{"compound": "Eu2AuGe", "space_group": "Fm-3m, #225", "method": "PBEsol", "density of states within about 0.2 eV of the Fermi level [states/eV per atom]": 3.242, "mean Fermi velocity [10⁵ m/s]": 0.797, "spin polarisation near the Fermi level [%]": 87.66, "largest spin moment on one atom [μB]": 6.472}
{"compound": "UReB3", "space_group": "P63/mmc, #194", "system": "+3.6% biaxial strain in (0001), no Poisson relaxation", "method": "mBEEF", "density of states within about 0.2 eV of the Fermi level [states/eV per atom]": 0.841, "energy relative to the unstrained cell [meV/atom]": 59.87, "mean in-plane stress, positive in tension [GPa]": 22.30}
{"compound": "InAl3N2As2", "space_group": "Cmm2", "system": "on the lattice of InGa3N2As2", "method": "HSE06", "density of states within about 0.2 eV of the Fermi level [states/eV per atom]": 0.100}
{"compound": "Hf3IrPdIn3", "space_group": "P-6", "system": "-1% biaxial strain in the (11-20) plane", "method": "PBEsol", "density of states within about 0.2 eV of the Fermi level [states/eV per atom]": 0.416, "mean in-plane stress, positive in tension [GPa]": -2.103}
{"compound": "Ti3Ru2Fe", "space_group": "P4/mmm", "method": "WC", "density of states within about 0.2 eV of the Fermi level [states/eV per atom]": 0.322}
{"compound": "K2Li2CuPdS4", "space_group": "Cm, #8", "method": "r2SCAN+D3(BJ)", "density of states within about 0.2 eV of the Fermi level [states/eV per atom]": 0.251}
{"compound": "TiIr2Ga", "space_group": "I4/mmm, #139", "system": "under uniaxial strain of -1% in the [001] direction", "method": "r2SCAN", "density of states within about 0.2 eV of the Fermi level [states/eV per atom]": 0.236, "mean Fermi velocity [10⁵ m/s]": 7.558, "energy relative to the unstrained cell [meV/atom]": 1.100, "uniaxial stress, positive in tension [GPa]": -2.553}
{"compound": "HfTaSnS6", "space_group": "P3m1, #156", "method": "r2SCAN+D3(BJ)", "density of states within about 0.2 eV of the Fermi level [states/eV per atom]": 0.249}
{"compound": "TaWIr3Co3", "space_group": "Amm2, #38", "system": "pressure: 5 GPa", "method": "r2SCAN", "density of states within about 0.2 eV of the Fermi level [states/eV per atom]": 0.351, "spin polarisation near the Fermi level [%]": -10.35, "largest spin moment on one atom [μB]": 1.262}
{"compound": "K2NaUF6", "space_group": "Fm-3m, #225", "method": "r2SCAN", "remark": "doubtful", "density of states within about 0.2 eV of the Fermi level [states/eV per atom]": 0.923, "spin polarisation near the Fermi level [%]": 95.62}
{"compound": "YSc2Pd3", "space_group": "P4/mmm, #123", "system": "pressure: 10 GPa", "method": "HSE06", "density of states within about 0.2 eV of the Fermi level [states/eV per atom]": 0.465}
{"compound": "Pt2In3", "space_group": "P-3m1, #164", "method": "AM05", "density of states within about 0.2 eV of the Fermi level [states/eV per atom]": 0.237}
{"compound": "TiWAs", "space_group": "P-62m", "method": "PBEsol", "density of states within about 0.2 eV of the Fermi level [states/eV per atom]": 0.382}
{"compound": "V2Cu", "space_group": "Fmmm, #69", "system": "+2.4% biaxial strain in (001), no Poisson relaxation", "method": "PBEsol", "remark": "doubtful: the k-mesh, or the interpolation on it, may be too coarse", "density of states within about 0.2 eV of the Fermi level [states/eV per atom]": 0.873}
{"compound": "Nb4Ga3", "space_group": "P6/mmm, #191", "method": "PBEsol", "density of states within about 0.2 eV of the Fermi level [states/eV per atom]": 0.842, "shear modulus (Hill average) [GPa]": 78.70, "Young's modulus (Hill average) [GPa]": 205.3, "elastic constant C11 [GPa]": 265.2, "elastic constant C12 [GPa]": 143.0, "elastic constant C13 [GPa]": 103.4}
{"compound": "TmMn2Sn2", "space_group": "I4/mmm, #139", "method": "PBEsol+U+SOC", "density of states within about 0.2 eV of the Fermi level [states/eV per atom]": 1.133, "largest spin moment on one atom [μB]": 2.491, "largest orbital moment on one atom, in size [μB]": 1.789}
{"compound": "Co2PtAl4", "space_group": "Imm2", "method": "PBEsol", "density of states within about 0.2 eV of the Fermi level [states/eV per atom]": 0.490, "shear modulus (Hill average) [GPa]": 61.96, "Young's modulus (Hill average) [GPa]": 163.8, "Poisson's ratio (Hill average)": 0.322, "longitudinal speed of sound in a polycrystal [km/s]": 5.586, "transverse speed of sound in a polycrystal [km/s]": 2.861}
{"compound": "La2Ni4CuSi3", "space_group": "P-4m2, #115", "system": "-1.5% biaxial strain in (110), no Poisson relaxation", "method": "LDA", "density of states within about 0.2 eV of the Fermi level [states/eV per atom]": 0.687}
{"compound": "Cu6Ge", "space_group": "R-3m, #166", "system": "with the lattice vectors of Cu6Sn", "method": "r2SCAN", "density of states within about 0.2 eV of the Fermi level [states/eV per atom]": 0.287}
{"compound": "vanadium(IV) oxide(R)", "method": "r2SCAN", "density of states within about 0.2 eV of the Fermi level [states/eV per atom]": 0.461, "spin polarisation near the Fermi level [%]": 100, "shear modulus (Hill average) [GPa]": 122.8, "Young's modulus (Hill average) [GPa]": 315.9, "elastic constant C11 [GPa]": 325.3, "elastic constant C12 [GPa]": 235.3}
{"compound": "Mo (molybdenum)", "space_group": "P6/mmm, #191", "method": "LDA", "density of states within about 0.2 eV of the Fermi level [states/eV per atom]": 1.273, "mean Fermi velocity [10⁵ m/s]": 4.375}
{"compound": "BAl3PSb3", "space_group": "R3m, #160", "method": "HSE06", "density of states within about 0.2 eV of the Fermi level [states/eV per atom]": 0.064}
{"compound": "TiSn2Te6", "space_group": "R-3, #148", "method": "r2SCAN+D3(BJ)", "density of states within about 0.2 eV of the Fermi level [states/eV per atom]": 0.674}
{"compound": "V3Ta5", "space_group": "P4/mmm, #123", "method": "AM05", "density of states within about 0.2 eV of the Fermi level [states/eV per atom]": 1.611}
{"compound": "Rb2Sc2P2S", "space_group": "I4/mmm, #139", "method": "OFR2", "density of states within about 0.2 eV of the Fermi level [states/eV per atom]": 0.298}
{"compound": "Zr4MoN4", "space_group": "I4/m", "system": "-0.75% biaxial strain in the (001) plane", "method": "LDA", "density of states within about 0.2 eV of the Fermi level [states/eV per atom]": 0.226}
{"compound": "Hf2Ge", "space_group": "I4/mcm, #140", "system": "under uniaxial strain of +1.5% in the [110] direction", "method": "PBEsol", "density of states within about 0.2 eV of the Fermi level [states/eV per atom]": 0.414, "energy relative to the unstrained cell [meV/atom]": 2.783, "uniaxial stress, positive in tension [GPa]": 3.117}
{"compound": "Mo3Pt5", "space_group": "P4/mmm, #123", "method": "LDA", "density of states within about 0.2 eV of the Fermi level [states/eV per atom]": 0.736}
{"compound": "PtNi2CuCo4", "space_group": "P4mm, #99", "method": "LDA", "density of states within about 0.2 eV of the Fermi level [states/eV per atom]": 1.281, "spin polarisation near the Fermi level [%]": -72.24, "largest spin moment on one atom [μB]": 1.696}
{"compound": "ordered Hf0.5Zr1.5NiGeSi", "space_group": "Cm, #8", "system": "-4.5% biaxial strain in (010), no Poisson relaxation", "method": "LDA", "density of states within about 0.2 eV of the Fermi level [states/eV per atom]": 0.508}
{"compound": "GaIn4AsBi4", "space_group": "R3m, #160", "system": "with the lattice vectors of GaIn4AsSb4", "method": "r2SCAN", "density of states within about 0.2 eV of the Fermi level [states/eV per atom]": 0.106}
{"compound": "Cr3Co", "space_group": "Pm-3n, #223", "method": "HSEsol", "density of states within about 0.2 eV of the Fermi level [states/eV per atom]": 0.380, "spin polarisation near the Fermi level [%]": 40.79, "largest spin moment on one atom [μB]": 1.883}